compound, symmetry, method, remark, mean density of states in a window of roughly ±0.2 eV centred on EF [states/eV per atom], spin polarisation in the vicinity of the Fermi level [%], largest on-site spin moment [μ_B]
Mn6ZnSn, #6, HISS, "doubtful: the cells may be in different spin or electronic states, so their differences needn't come from the stated change", 0.302, 6.15, 4.054